Relaxed structures from a DFT study of Be on B's site next to a vacancy of B in BAs (F-43m)

They can include metastable forms and reference structures, such as a clean host or a free molecule. Learned potentials proposed many of the starting structures, and made any amorphous part.

A periodic cell (As128B126Be, charge -2), relaxed in DD-r2SCAN (10.7% exact exchange):
255
Lattice="-9.5469 9.5469 9.5469 9.5469 -9.5469 9.5469 9.5469 9.5469 -9.5469" pbc="T T T"
As 8.356 8.351 -8.347
B 9.552 7.155 -7.157
B 7.167 9.548 -7.149
As 5.986 8.354 -5.943
B 4.779 4.777 -4.767
B 7.193 7.148 -4.77
B 11.941 7.148 -4.774
B 4.805 9.561 -4.741
As 10.758 5.933 -3.583
As 5.979 5.972 -3.567
As 8.427 8.305 -3.586
As 3.603 8.354 -3.56
As 3.58 13.137 -3.572
As 6.007 10.777 -3.539
B 11.951 4.748 -2.395
B 7.169 4.774 -2.377
B 4.776 7.148 -2.353
B 9.613 7.122 -2.396
B 2.397 9.548 -2.379
B 4.779 11.95 -2.384
Be 7.294 9.52 -2.252
As 13.131 1.193 -1.19
As 5.964 3.579 -1.194
As 10.742 3.576 -1.193
As 3.576 5.95 -1.188
As 13.134 5.945 -1.197
As 8.361 5.979 -1.185
As 1.2 8.351 -1.19
As 3.598 10.736 -1.187
As 1.197 13.127 -1.193
As 5.96 8.305 -1.119
B 11.928 7.139 -0.054
B 9.546 0.004 0
B 14.327 0.003 0.005
B 2.378 2.379 0.003
B 7.157 2.384 0
B 11.936 2.385 0.001
B -0.002 4.771 0.003
B 4.763 4.754 0.013
B 9.544 4.769 -0.002
B 14.33 4.759 -0.008
B 2.389 7.155 0.006
B 0.001 9.542 0.002
B 4.772 9.532 0.025
B 2.395 11.93 -0.004
B 0.002 14.318 -0.001
B 0.001 19.089 0.002
B 7.151 7.122 0.067
As 3.581 -1.189 1.19
As 8.356 -1.186 1.194
As 13.137 -1.186 1.203
As 1.189 1.189 1.198
As 5.965 1.192 1.194
As 10.744 1.195 1.198
As 15.521 1.193 1.202
As -1.194 3.58 1.198
As 3.571 3.567 1.198
As 8.353 3.576 1.195
As 13.13 3.579 1.196
As 5.964 5.933 1.212
As 1.192 5.964 1.197
As 10.729 5.975 1.183
As 3.576 8.352 1.21
As 8.373 8.375 1.173
As 1.197 10.736 1.19
As 5.988 10.731 1.201
As 3.588 13.123 1.193
As 1.196 15.511 1.193
B 4.771 -2.379 2.386
B 9.552 -2.374 2.395
B 14.331 -2.379 2.4
B 2.392 -0.004 2.383
B 7.164 0.001 2.385
B 11.943 0.006 2.397
B -0.004 2.383 2.396
B 4.768 2.378 2.393
B 9.547 2.385 2.39
B 14.326 2.389 2.394
B 7.151 4.748 2.405
B 2.382 4.767 2.393
B 11.923 4.776 2.377
B 4.772 7.148 2.395
B 9.492 7.139 2.382
B -0.002 7.16 2.389
B 2.382 9.543 2.393
B 7.15 9.501 2.397
B 0.002 11.925 2.379
B 4.784 11.927 2.383
B 2.392 14.314 2.383
As 10.7 8.345 3.542
As 8.354 -3.558 3.596
As 13.133 -3.575 3.587
As 1.209 -1.195 3.577
As 5.973 -1.189 3.577
As 10.749 -1.186 3.59
As -1.187 1.189 3.599
As 3.579 1.187 3.586
As 8.356 1.193 3.585
As 13.145 1.193 3.599
As -3.573 3.591 3.581
As 1.192 3.576 3.589
As 5.965 3.565 3.591
As 10.742 3.579 3.584
As 8.349 5.945 3.588
As -1.197 5.968 3.581
As 3.578 5.964 3.584
As 13.117 5.97 3.571
As 5.956 8.35 3.592
As 1.189 8.358 3.582
As -1.198 10.739 3.576
As 3.585 10.734 3.58
As 8.339 10.734 3.563
As 1.197 13.114 3.572
As -1.189 15.497 3.577
B 9.546 -4.766 4.775
B 7.162 -2.376 4.784
B 11.946 -2.379 4.785
B 0.024 -0.015 4.773
B 4.783 -0.01 4.767
B 9.551 0.003 4.781
B -2.385 2.403 4.78
B 2.382 2.38 4.785
B 7.158 2.377 4.784
B 11.94 2.389 4.78
B 0.001 4.777 4.781
B 4.773 4.77 4.778
B 9.538 4.759 4.784
B -2.395 7.165 4.769
B 2.386 7.168 4.772
B 7.157 7.151 4.774
B 11.918 7.17 4.752
B -0.005 9.548 4.773
B 4.766 9.537 4.784
B 9.539 9.55 4.758
B -2.392 11.933 4.768
B 2.393 11.925 4.769
B 0.012 14.301 4.763
As -3.603 10.742 5.945
As 5.969 -3.581 5.969
As 10.744 -3.578 5.971
As 3.591 -1.197 5.957
As 8.355 -1.188 5.976
As 1.201 1.184 5.989
As 5.964 1.188 5.971
As 10.748 1.193 5.975
As -1.184 3.584 5.984
As 3.581 3.584 5.969
As 8.354 3.569 5.977
As -3.582 5.969 5.966
As 1.196 5.984 5.961
As 5.968 5.966 5.97
As 10.732 5.97 5.959
As -1.201 8.359 5.963
As 3.576 8.358 5.974
As 8.352 8.352 5.959
As 1.193 10.739 5.966
As 5.97 10.735 5.964
As -1.195 13.125 5.965
As 3.59 13.112 5.965
B -2.4 9.549 7.147
B 7.164 -4.777 7.16
B 11.927 -4.783 7.163
B 4.773 -2.396 7.157
B 9.549 -2.386 7.164
B 2.396 -0.046 7.151
B 7.157 -0.001 7.167
B 0.042 2.429 7.2
B 4.769 2.384 7.164
B 9.548 2.38 7.169
B -2.383 4.78 7.165
B 2.41 4.818 7.151
B 7.159 4.77 7.165
B 11.929 4.783 7.155
B -4.779 7.165 7.153
B -0.002 7.171 7.159
B 4.783 7.171 7.163
B 9.544 7.163 7.156
B 2.385 9.548 7.165
B 7.166 9.546 7.158
B -4.779 11.933 7.155
B 0 11.931 7.158
B 4.783 11.924 7.159
As 3.562 1.187 8.339
As 1.23 3.65 8.336
As -3.585 8.359 8.347
As -5.972 10.739 8.35
As -1.2 10.742 8.348
As 5.976 -5.977 8.355
As 10.735 -5.973 8.354
As 8.353 -3.58 8.355
As 1.172 -1.172 8.374
As 5.958 -1.195 8.352
As 8.353 1.188 8.359
As -3.564 3.584 8.363
As 5.964 3.579 8.355
As -5.966 5.968 8.351
As -1.193 5.981 8.354
As 3.595 5.989 8.355
As 8.355 5.967 8.354
As 1.193 8.361 8.357
As 5.975 8.359 8.355
As 10.74 8.352 8.351
As -0.97 1.297 8.578
B 7.168 -7.167 9.549
B 7.155 -2.384 9.545
B 4.757 0.003 9.54
B 2.372 2.417 9.518
B 7.157 2.383 9.547
B -4.767 4.777 9.548
B 4.774 4.781 9.547
B -7.159 7.16 9.545
B -2.389 7.171 9.546
B 7.164 7.161 9.55
B -4.775 9.548 9.543
B -2.348 2.429 9.59
B 0.005 4.801 9.552
B 2.394 7.173 9.552
As 1.033 1.269 10.581
As 5.958 -3.577 10.733
As 3.541 -1.202 10.7
As 8.35 -1.195 10.74
As 5.955 1.19 10.734
As 3.571 3.587 10.733
As 8.353 3.574 10.736
As -3.586 5.984 10.744
As 1.198 5.985 10.746
As 5.97 5.969 10.745
As -1.212 3.65 10.777
B 2.276 -0.012 11.823
B 7.155 -4.763 11.929
B 4.752 -2.377 11.918
B 7.153 0.001 11.93
B -0.029 2.417 11.92
B 4.756 2.387 11.92
B 2.387 4.781 11.934
B 7.162 4.764 11.928
B -2.397 4.817 11.958
As 5.951 -1.193 13.114
As 3.515 1.193 13.063
As -3.579 3.584 13.128
As 1.185 3.587 13.119
As 5.958 3.577 13.123
As -5.964 5.964 13.126
B 4.769 -4.767 14.317
B 4.736 -0.001 14.284
B -2.383 2.384 14.316
B 2.373 2.387 14.304
B -4.77 4.77 14.321
As 3.566 -1.193 15.499
As 1.186 1.19 15.503
As -1.193 3.579 15.512
As 3.575 3.577 15.506
B 2.382 0.001 16.7
B -0.001 2.383 16.705
As -1.189 1.188 17.901

A periodic cell (As128B126Be, charge -1, net moment 1 μB), relaxed in r2SCAN:
255
Lattice="-9.5691 9.5691 9.5691 9.5691 -9.5691 9.5691 9.5691 9.5691 -9.5691" pbc="T T T"
B 9.57 7.189 -7.19
As 8.373 6.004 -5.997
As 8.372 10.762 -5.988
B 9.577 4.828 -4.807
B 7.173 7.192 -4.794
B 7.175 11.954 -4.79
B 4.784 14.34 -4.784
As 3.589 3.608 -3.586
As 13.148 3.587 -3.586
As 8.385 3.659 -3.622
As 5.974 6.003 -3.594
As 10.771 6 -3.593
As 8.373 8.38 -3.592
As 5.975 10.763 -3.593
B 4.792 2.435 -2.376
B 9.535 2.447 -2.425
B 14.344 2.39 -2.389
B 7.171 4.817 -2.397
B 11.956 4.795 -2.395
B 4.774 7.192 -2.396
B 9.571 7.189 -2.393
B 7.176 9.571 -2.392
B 4.779 11.954 -2.393
As 3.609 1.198 -1.198
As 1.199 3.589 -1.198
As 10.754 3.605 -1.2
As 15.545 3.588 -1.196
As 5.946 3.659 -1.183
As 3.571 6.004 -1.195
As 8.372 6 -1.196
As 5.976 8.38 -1.196
As 3.58 10.762 -1.196
As 5.977 13.145 -1.195
As 3.582 15.523 -1.194
B 2.4 2.392 -0.006
B 7.143 2.447 -0.034
B 11.955 2.411 -0.003
B 16.743 2.387 -0.007
B 4.761 4.828 0.009
B 9.566 4.799 -0.003
B 2.378 7.189 0.002
B 7.175 7.189 0.003
B 4.778 9.571 0.003
B 2.38 11.951 0.003
B 7.176 11.954 0.004
B 4.769 14.326 0.006
As 1.202 1.192 1.187
As 5.988 1.194 1.172
As 10.731 1.24 1.163
As 15.542 1.194 1.187
As 3.588 3.594 1.193
As 8.368 3.605 1.186
As 13.158 3.6 1.188
As 1.192 5.981 1.197
As 5.975 6 1.203
As 10.767 5.988 1.199
As -1.198 8.373 1.205
As 3.579 8.376 1.202
As 8.378 8.379 1.202
As 1.186 10.761 1.203
As 5.977 10.762 1.201
As 3.577 13.141 1.199
As -1.198 13.158 1.199
As 1.197 15.55 1.192
B 2.4 -0.004 2.381
B 7.156 -0.017 2.393
B 11.93 0.011 2.362
B 16.742 0.002 2.383
B 0.003 2.382 2.381
B 4.79 2.388 2.378
B 9.566 2.411 2.387
B 14.345 2.39 2.383
B 2.39 4.782 2.39
B 7.174 4.795 2.388
B 11.962 4.789 2.393
B -0.006 7.17 2.399
B 4.78 7.185 2.398
B 9.575 7.183 2.398
B -2.389 9.571 2.408
B 2.38 9.565 2.401
B 7.179 9.569 2.395
B -0.007 11.961 2.401
B 4.776 11.952 2.399
B 2.389 14.351 2.391
As 13.149 -3.579 3.581
As 1.201 -1.193 3.58
As 5.967 -1.197 3.592
As 10.746 -1.195 3.567
As 15.541 -1.189 3.578
As 3.594 1.191 3.579
As 8.367 1.193 3.571
As 13.139 1.195 3.571
As 1.198 3.572 3.577
As 5.982 3.587 3.58
As 10.757 3.6 3.589
As 15.546 3.579 3.582
As -1.194 5.954 3.583
As 3.586 5.979 3.587
As 8.375 5.986 3.59
As -3.561 8.368 3.621
As 1.18 8.366 3.604
As 5.982 8.377 3.589
As -1.199 10.767 3.61
As 3.578 10.76 3.595
As 5.975 13.144 3.597
As -3.587 13.177 3.59
As 1.192 13.163 3.589
As 3.586 15.548 3.587
B 14.351 -4.769 4.782
B 2.397 -2.384 4.781
B 7.171 -2.398 4.782
B 11.949 -2.384 4.773
B 0.002 0.001 4.779
B 4.78 -0.004 4.787
B 9.56 0 4.774
B 14.343 0.004 4.774
B 2.398 2.383 4.777
B 7.179 2.39 4.776
B 11.951 2.39 4.777
B 0.005 4.757 4.77
B 4.786 4.78 4.78
B 9.572 4.794 4.789
B -2.369 7.142 4.789
B 2.386 7.166 4.785
B 7.177 7.178 4.785
B -0.03 9.551 4.816
B 4.787 9.565 4.78
B -2.377 12.004 4.792
B 2.377 11.957 4.791
B 7.174 11.954 4.793
B 4.779 14.349 4.787
B -4.694 9.566 4.876
As 8.372 -5.987 5.987
As 5.977 -3.591 5.981
As 10.758 -3.583 5.976
As 3.588 -1.192 5.983
As 8.368 -1.198 5.974
As 13.146 -1.189 5.972
As 1.2 1.193 5.978
As 5.984 1.192 5.976
As 10.756 1.194 5.973
As -1.196 3.576 5.978
As 3.596 3.575 5.976
As 8.372 3.588 5.977
As 13.15 3.579 5.977
As 1.2 5.939 5.964
As -3.588 5.96 5.982
As 5.98 5.978 5.978
As 10.771 5.984 5.987
As -1.227 8.322 6.022
As -5.949 8.368 6.009
As 3.591 8.372 5.968
As 8.375 8.372 5.982
As 1.171 10.763 5.989
As 5.975 10.762 5.984
As -3.469 10.856 6.101
B 0.015 7.119 7.141
B 9.571 -7.18 7.179
B 7.174 -4.787 7.178
B 11.956 -4.771 7.178
B 4.784 -2.391 7.178
B 9.563 -2.39 7.175
B 2.394 0 7.18
B 7.175 -0.003 7.175
B 11.952 0.002 7.174
B 0.003 2.384 7.176
B 4.792 2.384 7.175
B 9.561 2.387 7.175
B -2.391 4.767 7.179
B 2.402 4.762 7.17
B 7.178 4.782 7.175
B 11.952 4.769 7.179
B -4.781 7.142 7.2
B 4.781 7.171 7.172
B 9.573 7.179 7.179
B -7.162 9.571 7.181
B 2.393 9.552 7.157
B 7.174 9.566 7.176
As -1.375 10.886 8.195
As -3.548 8.322 8.343
As 1.208 8.323 8.311
As 3.589 -3.584 8.376
As 8.371 -3.589 8.374
As 1.201 -1.191 8.378
As 5.982 -1.197 8.376
As 10.754 -1.191 8.373
As -1.191 1.194 8.379
As 3.594 1.193 8.376
As 8.368 1.192 8.374
As 1.201 3.578 8.375
As 5.986 3.582 8.373
As 10.756 3.579 8.373
As -1.194 5.96 8.376
As 3.594 5.962 8.369
As 8.373 5.981 8.371
As -8.365 8.373 8.372
As 5.974 8.371 8.369
As 3.57 10.762 8.368
As 8.373 10.761 8.369
B 2.393 7.158 9.541
Be -0.118 9.542 9.452
B -4.754 9.551 9.54
B 4.788 -4.775 9.573
B 9.568 -4.787 9.568
B 2.397 -2.386 9.576
B 7.178 -2.39 9.574
B 0.011 0.001 9.581
B 4.79 0 9.576
B 9.561 0 9.574
B 2.4 2.387 9.575
B 7.178 2.389 9.572
B -0.001 4.768 9.569
B 4.792 4.775 9.566
B 9.567 4.782 9.569
B -2.429 7.119 9.584
B -7.171 7.17 9.564
B 7.175 7.179 9.563
B 4.773 9.569 9.561
As -5.966 8.366 10.75
As 3.566 8.374 10.746
As 8.372 -5.991 10.757
As 5.986 -3.585 10.772
As 3.6 -1.195 10.779
As 1.215 1.196 10.785
As 5.986 1.195 10.776
As -1.195 3.578 10.771
As 3.592 3.586 10.772
As -3.606 5.939 10.77
As 1.187 5.981 10.757
As 5.976 5.986 10.759
As -1.259 8.323 10.778
As 8.372 8.378 10.755
B 4.772 7.185 11.95
B 7.179 -4.8 11.953
B 4.795 -2.386 11.98
B 2.423 -0.001 11.993
B 0.005 2.387 11.97
B 4.796 2.395 11.976
B -2.4 4.762 11.972
B 2.388 4.786 11.958
B 7.177 4.798 11.957
B -4.785 7.166 11.956
B -0.029 7.158 11.963
As 3.594 -3.588 13.164
As 1.209 -1.195 13.17
As -1.193 1.193 13.164
As 3.64 1.201 13.21
As 1.202 3.586 13.162
As -1.2 5.962 13.164
B 2.41 -2.386 14.365
B 0.006 0 14.359
B 2.406 2.395 14.366
B -0.004 4.775 14.362
As 1.206 1.195 15.555
B 0.004 0 19.131

A periodic cell (As128B126Be, charge -1, net moment 1 μB), relaxed in HSEsol:
255
Lattice="-9.4922 9.4922 9.4922 9.4922 -9.4922 9.4922 9.4922 9.4922 -9.4922" pbc="T T T"
B 9.494 7.133 -7.134
As 8.306 5.959 -5.951
As 8.305 10.675 -5.941
B 9.504 4.796 -4.772
B 7.115 7.135 -4.756
B 7.117 11.857 -4.751
As 3.563 3.579 -3.556
As 8.322 3.639 -3.596
As 13.041 3.558 -3.557
As 5.926 5.957 -3.565
As 10.686 5.954 -3.564
As 8.306 8.313 -3.564
As 5.927 10.676 -3.565
B 9.454 2.428 -2.414
B 14.228 2.371 -2.37
B 7.113 4.781 -2.378
B 11.857 4.754 -2.376
B 4.736 7.135 -2.376
B 9.495 7.133 -2.373
B 7.119 9.495 -2.372
B 4.74 11.857 -2.374
B 4.754 2.421 -2.349
As 3.581 1.189 -1.187
As 1.19 3.56 -1.188
As 5.895 3.639 -1.17
As 10.662 3.571 -1.192
As 15.42 3.56 -1.186
As 3.541 5.959 -1.185
As 8.305 5.953 -1.186
As 5.928 8.313 -1.185
As 3.551 10.675 -1.186
As 5.929 13.038 -1.186
As 3.554 15.397 -1.184
B 2.382 2.373 -0.005
B 7.077 2.428 -0.038
B 11.858 2.392 -0.004
B 16.608 2.367 -0.007
B 4.719 4.796 0.012
B 9.488 4.761 -0.004
B 2.357 7.133 0.003
B 7.118 7.133 0.004
B 4.739 9.494 0.004
B 2.361 11.855 0.004
B 7.119 11.857 0.005
B 4.731 14.208 0.006
As 10.636 1.227 1.145
As 1.194 1.182 1.177
As 5.94 1.185 1.161
As 15.416 1.184 1.177
As 3.559 3.566 1.184
As 8.299 3.571 1.17
As 13.05 3.57 1.178
As 1.181 5.933 1.188
As 10.68 5.939 1.189
As 5.927 5.954 1.195
As -1.189 8.306 1.196
As 3.549 8.31 1.193
As 8.311 8.312 1.193
As 1.176 10.674 1.194
As 5.929 10.675 1.192
As 3.548 13.035 1.19
As -1.189 13.053 1.19
As 1.188 15.425 1.182
B 11.83 0.012 2.338
B 2.383 -0.004 2.36
B 7.097 -0.015 2.374
B 16.607 0.002 2.363
B 0.003 2.363 2.361
B 4.751 2.369 2.358
B 9.487 2.392 2.366
B 14.228 2.37 2.363
B 2.37 4.744 2.372
B 7.116 4.754 2.366
B 11.865 4.751 2.374
B -0.007 7.112 2.381
B 4.741 7.129 2.38
B 9.499 7.125 2.379
B -2.369 9.495 2.39
B 2.359 9.488 2.384
B 7.122 9.493 2.376
B -0.006 11.865 2.382
B 4.737 11.856 2.38
B 2.371 14.236 2.371
As 1.193 -1.183 3.55
As 10.659 -1.185 3.537
As 15.415 -1.179 3.548
As 3.566 1.182 3.55
As 8.299 1.183 3.541
As 13.03 1.184 3.539
As 1.189 3.543 3.549
As 5.934 3.558 3.55
As 13.044 -3.551 3.553
As 5.919 -1.188 3.563
As 15.42 3.549 3.552
As 10.669 3.57 3.559
As -1.184 5.904 3.555
As 3.557 5.931 3.559
As 8.308 5.936 3.559
As -3.529 8.299 3.595
As 1.168 8.298 3.578
As 5.935 8.31 3.561
As -1.188 10.681 3.582
As 3.549 10.674 3.567
As 5.927 13.039 3.568
As -3.557 13.071 3.564
As 1.183 13.059 3.56
As 3.558 15.423 3.557
B 14.236 -4.73 4.744
B 2.379 -2.363 4.742
B 7.114 -2.379 4.743
B 11.852 -2.364 4.734
B 0.003 0.002 4.739
B 4.742 -0.003 4.749
B 9.483 0 4.735
B 14.226 0.005 4.734
B 2.379 2.364 4.738
B 7.122 2.371 4.737
B 11.854 2.37 4.737
B 0.005 4.716 4.732
B 4.747 4.741 4.741
B 14.237 4.73 4.745
B 2.366 7.108 4.748
B 7.12 7.119 4.745
B 4.748 9.489 4.743
B 4.74 14.233 4.748
B 9.496 4.756 4.75
B -2.353 7.08 4.75
B -0.033 9.474 4.78
B -2.349 11.913 4.755
B 2.357 11.861 4.752
B 7.117 11.858 4.755
B -4.639 9.488 4.854
As 8.306 -5.939 5.938
As 5.929 -3.562 5.933
As 10.673 -3.555 5.928
As 3.56 -1.182 5.935
As 8.301 -1.188 5.926
As 13.04 -1.179 5.924
As 1.191 1.183 5.93
As 5.936 1.183 5.928
As 10.668 1.184 5.925
As -1.186 3.545 5.93
As 3.567 3.546 5.928
As 13.044 3.549 5.928
As 8.305 3.56 5.928
As -3.561 5.908 5.932
As 1.189 5.89 5.916
As 5.932 5.93 5.93
As 10.686 5.936 5.939
As 3.562 8.304 5.92
As 8.308 8.304 5.934
As 1.161 10.677 5.94
As 5.927 10.675 5.937
As -5.898 8.299 5.964
As -1.224 8.251 5.978
As -3.414 10.777 6.079
B 9.495 -7.122 7.121
B 7.116 -4.748 7.121
B 11.861 -4.733 7.121
B 4.745 -2.373 7.12
B 9.486 -2.371 7.118
B 2.376 0.001 7.123
B 7.117 -0.004 7.118
B 11.855 0.002 7.116
B 0.004 2.365 7.12
B 4.754 2.365 7.118
B 9.484 2.367 7.117
B -2.371 4.727 7.122
B 2.382 4.724 7.114
B 7.12 4.744 7.117
B 11.856 4.73 7.121
B -4.743 7.08 7.14
B 0.012 7.059 7.086
B 4.742 7.114 7.115
B 9.497 7.121 7.121
B -7.103 9.495 7.124
B 2.373 9.477 7.098
B 7.117 9.488 7.118
As -1.41 10.793 8.083
As 1.197 8.256 8.242
As 3.558 -3.556 8.309
As 8.303 -3.56 8.307
As 1.192 -1.181 8.312
As 5.933 -1.188 8.309
As 10.667 -1.18 8.306
As -1.18 1.184 8.313
As 3.566 1.184 8.31
As 8.3 1.183 8.307
As 1.193 3.548 8.309
As 10.669 3.549 8.306
As 5.938 3.553 8.306
As -1.183 5.91 8.31
As 3.564 5.914 8.303
As 8.306 5.933 8.304
As -8.297 8.306 8.304
As -3.515 8.251 8.269
As 5.925 8.304 8.301
As 3.54 10.676 8.3
As 8.306 10.675 8.301
Be -0.134 9.47 9.359
B 4.749 -4.736 9.496
B 9.491 -4.748 9.491
B 2.378 -2.367 9.5
B 7.121 -2.371 9.498
B 0.014 0.001 9.507
B 4.752 0 9.5
B 9.483 0 9.497
B 2.382 2.367 9.5
B 7.12 2.37 9.496
B 0.001 4.728 9.494
B 4.753 4.736 9.491
B 9.49 4.744 9.492
B -7.112 7.112 9.486
B -2.407 7.059 9.505
B 2.372 7.101 9.466
B 7.117 7.121 9.487
B -4.713 9.474 9.46
B 4.734 9.492 9.484
As 8.305 -5.943 10.67
As 5.938 -3.556 10.687
As 3.572 -1.186 10.694
As 1.21 1.186 10.703
As 5.938 1.185 10.69
As -1.184 3.548 10.686
As 3.564 3.556 10.687
As -3.577 5.89 10.682
As 1.178 5.932 10.671
As 5.927 5.938 10.673
As -5.915 8.298 10.661
As -1.251 8.256 10.69
As 3.536 8.307 10.66
As 8.305 8.312 10.667
B 7.12 -4.762 11.857
B 4.757 -2.366 11.886
B 2.411 0 11.904
B 0.007 2.367 11.875
B 4.76 2.376 11.882
B -2.379 4.724 11.875
B 2.369 4.748 11.862
B 7.12 4.759 11.862
B -4.745 7.108 11.859
B -0.027 7.101 11.865
B 4.733 7.128 11.853
As 3.565 -3.56 13.058
As 1.201 -1.186 13.065
As -1.183 1.184 13.059
As 3.622 1.191 13.115
As 1.194 3.556 13.057
As -1.19 5.914 13.057
B 0.007 0 14.245
B -0.002 4.736 14.246
B 2.393 -2.366 14.25
B 2.389 2.376 14.253
As 1.197 1.185 15.431
B 0.004 0 18.976
